Simulation summary

hexagonal CdSe (P6$_{3}$/mmc), initial space group C2/m by GGA-PBEsol (remark: doubtful: it includes the strain energy of another functional's geometry) → energy per atom referenced to the NiAs-type structure -29.93 meV/atom
cubic HfPo (Fm-3m) by WC (remark: doubtful: it includes the strain energy of another functional's geometry) → energy per atom referenced to the NiAs-type structure 429.2 meV/atom